Compound  Symmetry  Case  Method  Average electron effective mass [mₑ]
Ba2Ag2O2Se  Immm, no. 71  -  r2SCAN meta-GGA  0.25
C5H12Cl2N4OZn  P-1  at 3 GPa  DFT-LDA  2.29